DFT results

With DFT (r2SCAN), we obtain for Mg₄Ca₃Si₄ (Immm, no. 71) a shear modulus of elasticity of 44 GPa and a tensile modulus of 105 GPa.

With DFT (r2SCAN), we obtain for Ir7Zn4Ge6 (Im-3m) a shear modulus of elasticity of 75 GPa and a tensile modulus of 199 GPa.

With DFT (r2SCAN), we obtain for Pd4Pt3In (C2/m) a shear modulus of elasticity of 60 GPa and a tensile modulus of 163 GPa.

With r2SCAN+rVV10, we obtain for Mg₄Te₃Se (I-42m, no. 121) a shear modulus of elasticity of 14 GPa and a tensile modulus of 38 GPa.

With DFT (r2SCAN), we obtain for RhGa₂ScO₆ (P2₁/m, no. 11) a shear modulus of elasticity of 70 GPa and a tensile modulus of 186 GPa.

With r2SCAN+rVV10, we obtain for SnAl₂BeAs₄ (Pmn2₁, no. 31) a shear modulus of elasticity of 45 GPa and a tensile modulus of 111 GPa.

With DFT (r2SCAN), we obtain for Zr₄Ba₆O₁₃ (P4/mmm, no. 123) a shear modulus of elasticity of 67 GPa and a tensile modulus of 165 GPa.

With r2SCAN+rVV10, we obtain for HgAgTeI (P2₁2₁2₁, no. 19) a shear modulus of elasticity of 7 GPa and a tensile modulus of 19 GPa.

Calculations on Ti₄Na₂O₉ (C2/m, no. 12) with DFT (r2SCAN) yield a shear modulus of elasticity of 55 GPa and a tensile modulus of 144 GPa.

With r2SCAN+rVV10, we obtain for Y₃SrSi₄ (Imm2, no. 44) a shear modulus of elasticity of 58 GPa and a tensile modulus of 139 GPa.

Calculations on Be₂AuPd (Fm-3m, no. 225) with DFT (r2SCAN) yield a shear modulus of elasticity of 55 GPa and a tensile modulus of 150 GPa.

With r2SCAN+rVV10, we obtain for ZrIr2SnSb2 (P-4m2) a shear modulus of elasticity of 46 GPa and a tensile modulus of 126 GPa.

Calculations on Hf₃GeN (Cmcm, no. 63) with DFT (r2SCAN) yield a shear modulus of elasticity of 102 GPa and a tensile modulus of 259 GPa.

Calculations on GaZn₃NaSe₅ (P2₁2₁2₁, no. 19) with r2SCAN+rVV10 yield a shear modulus of elasticity of 27 GPa and a tensile modulus of 68 GPa.

Calculations on AlTiNbO6 (I4) with DFT (PBEsol) yield a shear modulus of elasticity of 41 GPa and a tensile modulus of 109 GPa.

With DFT (r2SCAN), we obtain for B₂TeSe (R3m, no. 160) a shear modulus of elasticity of 27 GPa and a tensile modulus of 64 GPa.

Calculations on BaPo (Fm-3m, no. 225) with r2SCAN+rVV10 yield a shear modulus of elasticity of 17 GPa and a tensile modulus of 43 GPa.

With DFT (r2SCAN), we obtain for InAlP2 (Pmn21) a shear modulus of elasticity of 42 GPa and a tensile modulus of 107 GPa.

Calculations on NbLiSeS (R3m, no. 160) with r2SCAN+rVV10 yield a shear modulus of elasticity of 55 GPa and a tensile modulus of 134 GPa.

With DFT (r2SCAN), we obtain for OsMoB₄ (P-6m2, no. 187) a shear modulus of elasticity of 243 GPa and a tensile modulus of 582 GPa.

Calculations on Au₂Cu (I4/mmm, no. 139) with DFT (r2SCAN) yield a shear modulus of elasticity of 27 GPa and a tensile modulus of 77 GPa.

With DFT (r2SCAN), we obtain for CsNa2P11 (R32) a shear modulus of elasticity of 8 GPa and a tensile modulus of 20 GPa.

With DFT (r2SCAN), we obtain for MgAg6In (P4/mmm) a shear modulus of elasticity of 26 GPa and a tensile modulus of 72 GPa.

Calculations on Zr₂GeN (P6₃/mmc, no. 194) with DFT (r2SCAN) yield a shear modulus of elasticity of 81 GPa and a tensile modulus of 209 GPa.

Calculations on GeO₂ (R-3, no. 148) with DFT (r2SCAN) yield a shear modulus of elasticity of 13 GPa and a tensile modulus of 30 GPa. In the lab, GeO2 (amorphous, vitreous) shows a shear modulus of 18.1 GPa (298 K) and a Young's modulus of 43.3 GPa (298 K).

Calculations on Mn₈Si₂B₃ (Pmmn, no. 59) with DFT (r2SCAN) yield a shear modulus of elasticity of 115 GPa and a tensile modulus of 275 GPa.

Calculations on ZnGa6Ge2S14 (C2) with DFT (r2SCAN) yield a shear modulus of elasticity of 27 GPa and a tensile modulus of 67 GPa.

With r2SCAN+rVV10, we obtain for CdPb₂S₃ (C2/m, no. 12) a shear modulus of elasticity of 27 GPa and a tensile modulus of 71 GPa.

With r2SCAN+rVV10, we obtain for Sr4As2O (I4/mmm) a shear modulus of elasticity of 37 GPa and a tensile modulus of 90 GPa.

Calculations on Pd₃NiGeSb₃ (Pm, no. 6) with DFT (r2SCAN) yield a shear modulus of elasticity of 36 GPa and a tensile modulus of 98 GPa.

Calculations on Zr3Ni (Pnma) with DFT (r2SCAN) yield a shear modulus of elasticity of 36 GPa and a tensile modulus of 96 GPa.

Calculations on Li2MgF4 (P4122) with DFT (r2SCAN) yield a shear modulus of elasticity of 35 GPa and a tensile modulus of 88 GPa.